DFT results

Crystal; Symmetry; System; Method; Remark; Result
Mo2 Nb2 S10 W1; Cm; 2D sheet, 2 layers; r²SCAN+D3(BJ); -; density of states N(E) averaged over approximately EF ± 0.2 eV 0.327 states/eV per atom
Ga1 Ti3; Pm-3m; (1 1 1)-oriented surface, 13.7 Å film; HSE06; doubtful: it includes the strain energy of another functional's geometry; surface formation energy 2.05 J m⁻²
La5As4S; Fmmm; Bi substituting for As (site 1 of 2), 1 in 12; r²SCAN; -; "a-axis length 6.182 Å; unit-cell parameter b 6.176 Å; unit cell dimension c 30.86 Å; mean dopant–neighbour distance over the 6 closest atoms 3.168 Å; relative change in volume per atom 1.707 %"
Pb6 S7 Sn1; R-3; As_S (next to 6 Pb), 1 in 28; HSE06; -; computed energy gap between occupied and unoccupied states 0.000 eV
Bi1 Sb1 Se1 Te2; -; 2D sheet; r²SCAN; -; "a-axis length 4.265 Å; unit-cell parameter b 7.379 Å; vertical height h between the lowest and highest atoms 7.623 Å"
Al1 Mg3 Pt2 Y3; P-62m; (10-10)-oriented surface, 6.4 Å film; HISS+SOC; doubtful; density of states N(E) averaged over approximately EF ± 0.2 eV 0.507 states/eV per atom
Y5ScSb6; C2/m; Te substituting for Sb (site 2 of 2), 1 in 18; r²SCAN+SOC; doubtful: it includes the strain energy of another functional's geometry; substitution energy E_sub -0.75 eV
Al1 In5 P3 Sb3; Cm; neutral Va_P (site 2 of 3), 36-atom cell; r²SCAN; -; "average outward displacement of the defect's nearest neighbors -0.139 Å; maximum host-atom displacement 0.782 Å"